Calculated properties

formula	space group	case	functional	remark	¹⁷⁷Hf Fermi contact hyperfine interaction [MHz]	axial part (A∥ − A_iso)/2 of the ¹⁷⁷Hf hyperfine tensor [MHz]
monoclinic HfO2	P2_1/c	S(O)-C(O) pair, charge -1, spin 1/2, on the O site with 4 Hf at a mean 2.20 Å and the O site with 3 Hf at a mean 2.08 Å, about C1 symmetry, nucleus: Hf with 5 O at 2.04 to 2.35 Å, 1 C at 2.17 Å and 1 S at 2.54 Å, 2.17 Å from the atom with the most spin	PBEsol on HSE06 geometries	this charge is never the stable one; the isotropic part lacks core polarization	-14.6	1.92